First-principles data

Tl (Im-3m), r2SCAN structure; r²SCAN + spin-orbit coupling (remark: the lattice has imaginary phonons at 295 K in one or more functionals); ballistic conductance per area (across the (001) plane) 0.680 ×10¹⁵ S/m²; ballistic conductance per area (across the (110) plane) 0.728 ×10¹⁵ S/m²; ballistic conductance per area (across the (111) plane) 0.686 ×10¹⁵ S/m²
gaseous SeMe2, name: dimethylselenium; CCSD(T)//ωB97X-D3(BJ); vertical ionization energy 8.37 eV
4H-silicon carbide, carbon–boron complex (C_{i}–B_{Si}), 4H polytype, charge 0, Cs symmetry, atom: the defect's C, with 1 B and 2 C as neighbours; r²SCAN; single-atom (Einstein) wavenumber (stiffest axis, with all other atoms held) 1089 cm-1; single-atom (Einstein) wavenumber (middle axis, with all other atoms held) 817 cm-1; single-atom (Einstein) wavenumber (softest axis, with all other atoms held) 370 cm-1
dissociation of adsorbed AlHI into AlH* and I* on Al-terminated Al3Ta(110); harmonic transition-state theory on r²SCAN+rVV10//rev-vdW-DF2 (remark: the same calculation in rev-vdW-DF2 missed its lab check on barriers); log10 of the forward rate constant in s⁻¹ (200 °C) 7.1; log10 of the forward rate constant in s⁻¹ (300 °C) 8.1; log10 of the forward rate constant in s⁻¹ (400 °C) 8.7; log10 of the backward rate constant in s⁻¹ (300 °C, per site at unit coverages) 12.1
M-phase (P21/c) Hf0.5Zr0.5O2 (111) film with 2 layers of metal ions and vacuum on both sides, Hf and Zr in alternate planes, in-plane lattice relaxed, with areas as cut, bare; one-shot HSE06 on r²SCAN+rVV10 orbitals and geometries (remark: not checked against measurements; the film left that phase as it relaxed, and what it became depends on the search); excess energy per surface area (mean of both faces, relative to the crystal) 0.856 J/m²; energy relative to the bulk monoclinic (P21/c) phase 654.3 meV per cation
amorphous In2O3, In atom (with a share of the trapped electrons; neighbours O at 2.18, 2.25, 2.25 and 2.26 Å; nearest metal In at 3.08 Å; 1.91 Å from the defect) at an O vacancy holding one H (charge -1; as H on metal; the missing O was bonded to 3 In; nearest metals In at 1.8 Å, In at 1.9 Å, In at 2.2 Å, In at 3.5 Å and In at 3.5 Å); HSE06 ΔSCF on r²SCAN geometries (remark: not checked against measurements; a learned potential made the glass; it may ionize in a larger cell; metals trap two of the electrons, and in HSE06 such forms are almost never as stable as charge +1; without the cell's charged background, about 0.2 eV higher per unit of positive charge); core-level In 3d binding-energy shift (relative to its element's mean in the defect-free film) -0.59 eV
wet-etch step in which aqueous HF2⁻ breaks the Hf-O bond of the HfO2 cluster model Hf(OH)3-OHf(OH)3, 2 further explicit waters, etchant at 1 mol/L, a path on which the metal first binds the new group; ωB97M-V/SMD//B3LYP-D4 (remark: this method missed its lab check; includes the metal's uptake of water; the metal may hold too few waters; forms with a further bridge, which can be much lower, were left out); electronic energy of the reactant complex relative to the separated reactants -124.2 kJ/mol; electronic energy of the first transition state relative to the separated reactants (Hf-F forms) -102.4 kJ/mol; electronic energy of the first intermediate relative to the separated reactants (with the bond whole and a new group other than water on the metal) -194.3 kJ/mol; electronic energy of the second transition state relative to the separated reactants (H transfer) -160.4 kJ/mol; electronic energy of the second intermediate relative to the separated reactants (with the bond whole and a new group other than water on the metal) -193.8 kJ/mol; electronic energy of the third transition state relative to the separated reactants (Hf-F forms) -170.2 kJ/mol
HfN (Fm-3m), F migration by the interstitial mechanism; PBEsol + harmonic transition-state theory on rescaled r²SCAN geometries and vibrations (remark: not checked against measurements; most of the impurity would be trapped at vacancies, so a measured diffusivity would be lower); log10 of the diffusivity in m²/s (100 °C) -32.3; log10 of the diffusivity in m²/s (400 °C) -20.7; log10 of the diffusivity in m²/s (800 °C) -15.2; activation energy of diffusion (Arrhenius slope at 400 °C) 1.94 eV; log10 of the diffusion prefactor D0 in m²/s (400 °C) -6.1
a bilayer of α-In2Se3 (fourfold side down) on α-In2Se3 (fourfold side up) sliding from AcBbA BcCaB to AcBbA CaAbC stacking, at -4% biaxial strain, sites lettered from the bottom, anions in capitals; r²SCAN+rVV10 (remark: not checked against measurements); magnitude of the electrostatic potential step across a lone α-In2Se3 layer on this lattice 1.411 V; 2D elastic constant C11 of one layer 96.7 N/m; 2D elastic constant C12 of one layer 43.3 N/m
intermediate in the gas-phase ligand-exchange reaction MoOF4 + AlH3 → MoH(O)F3 + AlH2F, singlet, with both the old and the new bonds; ωB97X-V; Mo-F distance (bond that the reaction breaks) 2.28 Å; Mo-F Mayer bond order (bond that the reaction breaks) 0.23; Al-H distance (bond that the reaction breaks) 1.90 Å; Al-H Mayer bond order (bond that the reaction breaks) 0.24; Mo-H distance (bond that the reaction forms) 1.80 Å; Mo-H Mayer bond order (bond that the reaction forms) 0.68
Al occupying a single Si vacancy 3.1 Å below the δ-Ni2Si(100) surface with Ni termination, axes b < a < c; rev-vdW-DF2; height of Al above the clean surface's top atoms -3.09 Å; displacement of Al from the lattice site 0.03 Å; distance from Al to the nearest Ni 2.36 Å; Bader charge of Al 1.82 e; largest displacement of a host atom 0.09 Å
Al0.83Sc0.17N (wurtzite), Ga content 50% of cation sites, stress-free, one quasi-random Ga24Al16Sc8N48 cell, single domain; LDA (remark: not checked against measurements); piezoelectric constant e33 1.50 C/m²; piezoelectric constant e31 -0.60 C/m²; piezoelectric constant e15 -0.33 C/m²; piezoelectric constant e31,f of a clamped film -1.21 C/m²
the reaction Co(tmeda)Cl2* + SiI3* → Co(tmeda)Cl* + SiClI3* on Co/Si-terminated CoSi(100), tmeda: tetramethylethylenediamine; optB88-vdW//rev-vdW-DF2 (remark: this method puts whole depositions too far uphill; an adsorbate has partly split); reaction energy (each species adsorbed separately) 0.40 eV
M-phase (P21/c) ZrO2 (001) film with 6 layers of metal ions and vacuum on both sides, with 3 H2O taken up on each face per 27 Å² cell; one-shot HSE06 on r²SCAN+rVV10 orbitals and geometries (remark: not checked against measurements; some molecules are loosely bound and turn easily; sensitive to the arrangement of H; the k-mesh can miss a band edge); electron affinity (from the bulk band edge, face with the higher vacuum level) 2.51 eV; electron affinity (from the bulk band edge, face with the lower vacuum level) 1.55 eV
hydrogen-terminated germanium (110) with one Ge-H bond per top-layer atom, etch step (*Ge)(*GeH)2GeH + HF(g) + HF(g) → (*Ge)(*GeH)2GeF + HF(g) + H2(g) (HF replacing H, with a second HF as the proton's relay), 1.36 nm² cell; r²SCAN+rVV10 (remark: its k-points omit Γ, so the gap may be too wide); lowest unoccupied level of the slab (after the step, with any gaseous product gone, relative to vacuum) -3.05 eV
H-covered InN(0001) surface with (2×2) periodicity and N adatoms, reaction In(CH3)3(g) + H* → In(CH3)2* + CH4(g) (exchange with a surface group; the molecule's C atom bonds to the surface group's H atom, and the rest of the molecule stays on the surface) at a surface N adatom, 1.30 nm² cell; RPBE//r²SCAN+rVV10 (remark: not checked against measurements); adsorption energy before reaction (negative if bound) 0.54 eV; reaction energy (from the separated reactants to the separated products) -0.43 eV; reaction energy (from the separated reactants to the adsorbed products, before desorption) -0.34 eV; desorption energy of the gaseous product -0.09 eV
Pd (Fm-3m), interstitial C, under 1 bar each of CH4 and H2, if no compound forms; PBEsol on rescaled r²SCAN geometries (remark: the same calculation in r2SCAN missed its lab check on heats of solution; run without spin, though r2SCAN would give the crystal moments); log10 of the solubility in C atoms per host atom (100 °C) -11.7; log10 of the solubility in C atoms per host atom (400 °C) -4.1
CH2CCH2(a) → CH2CCH(a) + H(a) on the Mo(321) facet; r²SCAN+rVV10//rev-vdW-DF2 (remark: the same calculation in rev-vdW-DF2 missed its lab check); activation barrier from the adsorbed reactant 0.33 eV; energy of the transition state relative to the gas-phase reactant -3.05 eV
an isolated pair of neutral Zr and Te atoms, lowest electronic state found, classical scattering by the repulsive part of the potential, Zr striking Te at rest, by laboratory energy; scalar-relativistic r²SCAN (remark: not checked against measurements); nuclear stopping cross section (at 171 eV) 470 eV Å²; nuclear stopping cross section (at 514 eV) 870 eV Å²; nuclear stopping cross section (at 1715 eV) 1580 eV Å²; nuclear stopping cross section (at 5145 eV) 2540 eV Å²
N on O's site in amorphous In-Ga-Zn oxide (In:Ga:Zn = 4:2:3), at an O site originally bonded to Ga at 1.80 Å, Zn at 1.89 Å, In at 2.14 Å; DD-PBE0 (remark: a learned potential made the glass; not checked against measurements, and a related check on crystals missed; a single hole may be bound too weakly; one site in one model); effective correlation energy U -0.28 eV
the gas-phase reaction NbF4Br → NbF4 + Br; a collision-limit estimate on PBE0-D3(BJ) (remark: not checked against measurements); log10 of an upper bound on the high-pressure rate constant in s⁻¹ (200 °C) -14.4; log10 of an upper bound on the high-pressure rate constant in s⁻¹ (300 °C) -9.0; log10 of an upper bound on the high-pressure rate constant in s⁻¹ (400 °C) -5.1
amorphous SiO2 (OH/Si = 1/6, modeled as Si36O75H6), reaction Si-O + NH3 → Si-NH2 + H-O of one molecule with one Si-O bond, at one 1.64 Å bond picked for a low transition state, with the attacked Si bonded to 4 O, and the leaving O to 2 Si at an angle of 120° to the bond, in the product; r²SCAN+rVV10 (remark: the glass is a bond-switching model); Bader charge of the attacked Si 3.24 e; Bader charge of the leaving O -1.51 e; Bader charge of the molecule's N -1.63 e; Bader charge of the transferred H 0.66 e
cubic aluminum antimonide, zinc at an interstitial site (Zn_{i}); r²SCAN+rVV10 (remark: the spin is unsure; a lower state may be missing); unpaired electrons (charge +2) 0.0; unpaired electrons (charge +1) 1; unpaired electrons (charge 0) 0.0; local moment on the Zn atom (charge +1, in its PAW sphere) 0.21 μB
amorphous SiO2 slab bearing 4.1 OH per square nanometer of surface, band of the rock of CH3 bonded to N (the 2nd highest in wavenumber of 4 such; 2 modes per cell) at the reacting site before the step O-H* + O-SiMe2(NMe2)* → (O)2SiMe2* + HNMe2 (earlier: SiMe2(NMe2)2 binds at O-H and loses NMe2 as HNMe2), 1.5 nm² cell; r²SCAN+rVV10 (remark: not checked against measurements; one small patch, and a learned potential made the glass); infrared intensity (per cell, field normal to the surface) 48 km/mol
Ge–Si bond oxidation in Ge(SiH3)(OH)2-SiH3 (SiGe model cluster) by aqueous HO2⁻, 4 further explicit waters, etchant at 1 mol/L, multistep oxidation; ωB97M-V/SMD//B3LYP-D4 (remark: this method missed its lab check; the change with temperature is unreliable; ωB97M-V's barriers for Ge and SiGe are far above those from measured etch rates); Gibbs energy barrier at 80 °C (largest rise from the reactants or any minimum reached first) 26.8 kJ/mol; log10 of the Eyring rate per bond in s⁻¹ (80 °C, 1 mol/L of etchant) 8.9
the reaction AlH3Br* + TiBr3* → TiHBr3* + AlH2Br* on Al-terminated γ-TiAl(110); rev-vdW-DF2 (remark: this method missed its lab check; a bond is so stretched that an adsorbate may be little more than its pieces; further bonds break past the saddle); activation barrier from the separately adsorbed reactants 0.12 eV
low-density amorphous structure of InGaZnO4 at 5.24 grams per cubic centimetre, O atom (bonded to 2 Ga and 1 Zn at 1.84 to 1.95 Å), defect-free, quenched sample 4; r²SCAN (remark: such values missed their lab check; a learned potential made the glass); quadrupole coupling C_Q of ¹⁷O 5.66 MHz; field-gradient asymmetry η 0.34
second intermediate in Al–Sb bond cleavage of Al(OH)2(H2O)-SbH2 (AlSb cluster model) by HCl in water, 3 further explicit waters, etchant at 1 mol/L, its parts already together, a path on which the metal first binds the new group; at this point: with the bond broken and a new group other than water on the metal; ωB97M-V/SMD//B3LYP-D4; Al-Sb Wiberg bond order (bond to the leaving group) 0.04; intrinsic atomic orbital charge on the central Al 1.44 e; intrinsic atomic orbital charge on the leaving Sb -0.48 e; Al-Cl Wiberg bond order (new bond) 0.85
thermal ALD of RhAl on Al/Rh-terminated RhAl(110) from Rh(acac)3, then Al(CH3CH(CH2)CH3)3, doses: 10 Pa for 2 s then 100 Pa for 10 s, with 5 s purges, acac: acetylacetonate; a mean-field microkinetic model on optB88-vdW//rev-vdW-DF2 (worse than guessing on published processes) (remark: this model missed its lab check; the model has no sink for the precursor's carbon, so any that stays limits growth; the cycles deposit an excess of the co-reactant's metal, with solid Al2O3 favoured; the co-reactant alone keeps depositing its own metal); net Al growth per cycle (300 °C) 52 atoms/nm²; net Rh growth per cycle (300 °C) 0.00 atoms/nm²; net Al growth per cycle (400 °C) 380 atoms/nm²; net Rh growth per cycle (400 °C) 0.00 atoms/nm²
gas-phase dissociative electron attachment e⁻ + InMe2(O2CH) → InMe2 + O2CH⁻; CCSD(T)//ωB97X-D3(BJ) (remark: not checked against measurements); thermochemical threshold energy at 0 K 1.28 eV
Dy-doped monoclinic Hf0.5Zr0.5O2 (P21/c) with Dy on 18.8% of cation sites and charge-compensating vacancies on 4.69% of O sites, stress-free, one quasi-random Hf13Zr13Dy6O61 cell; PBEsol (remark: not checked against measurements; the polar phase is strongly distorted; a more distorted form of the stress-free polar phase is lower); energy relative to the polar Pca21 phase -21.5 meV per formula unit
CaGaSn (P63/mmc), r2SCAN structure; r²SCAN; product ρλ of resistivity and mean free path (constant mean free path, along a) 110 ×10⁻¹⁶ Ω m²; product ρλ of resistivity and mean free path (constant mean free path, along c) 83.3 ×10⁻¹⁶ Ω m²; product ρλ of resistivity and mean free path (constant mean free path, from the conductivity's mean over directions) 99.3 ×10⁻¹⁶ Ω m²